Within DD-r2SCANH, CaAlB3O7 (Cmme) is found to have a computed energy band gap of 9.08 eV.